First-principles data

Crystal; Case; Functional; Remark; Result
As replacing Ga near the interface between a HfO2 overlayer and GaAs(110); 7.1 Å into the GaAs from interface 2, the lower (110) face of GaAs against HfO2, at a site bonded to 4 As; HISS; "one site in one model; one charge is only metastable; the same calculation in HSE06 missed its lab check"; "E_t − E_v (0/-1), GaAs 1.79 eV; E_t − E_v (0/-2), GaAs 1.69 eV"
an O vacancy near the interface of Al2O3 on As-terminated GaAs(001); 1.8 Å into the amorphous Al2O3 from interface 1, the upper As-terminated (001) face of GaAs against Al2O3; HISS; "one site in one model; one charge is only metastable; the glass itself may hold the carrier; the same calculation in HSE06 missed its lab check"; "E_t − E_v (0/-1), GaAs 1.68 eV; E_t − E_v (0/-2), GaAs 1.67 eV; E_t − E_v (-1/-2), GaAs 1.67 eV"